First-principles data

beta-gallium(III) oxide in C2/m, Zr–Al defect pair (Zr_Ga–Al_Ga), charge +1, on the Ga site with 6 O at 1.94 to 2.07 Å, atom: Zr with 6 O at 2.02 to 2.20 Å, part of the defect by r²SCAN ΔSCF (remark: such values missed their lab check, which had only other elements) -> Zr 3d binding energy minus that of zirconium substituting for gallium in charge state +1 0.02 eV, initial-state contribution to the Zr 3d core-level shift relative to substitutional Zr on the Ga site in charge state +1 0.01 eV, final-state relaxation contribution to the Zr 3d BE shift (reference: Zr on the Ga sublattice at charge +1) 0.01 eV
monoclinic ZrO2 in P21/c, C on O's site next to La on Zr's site, charge -1, on the O site with 4 Zr at 2.15 to 2.27 Å, atom: Zr with 6 O at 2.04 to 2.40 Å and 1 C at 2.10 Å, 2.1 Å from the defect by PBEsol ΔSCF on r²SCAN geometries (remark: such values missed their lab check, which had only other elements) -> Zr 3d core-level binding energy shift from the defect-free crystal -1.22 eV
orthorhombic Hf0.5Zr0.5O2(100) slab supported on non-crystalline SiO2, Zr atom (bonded to 1 F at 2.13 Å and 6 O at 2.13 to 2.34 Å; bonded to the added F; 1.6 Å into the orthorhombic Hf0.5Zr0.5O2 from the interface) at an O vacancy with added F (charge 0; spin moment 1 μB; 0.7 Å into the orthorhombic Hf0.5Zr0.5O2 from the interface) in a stack by PBEsol ΔSCF on HSE06 geometries (remark: atoms' shifts narrowly missed their lab check; one small model of the interface; the alloy is an ordered stand-in; the mean of any spin-split line) -> Zr 3d core-level shift (CLS) referenced to the same atom in the defect-free cell -0.85 eV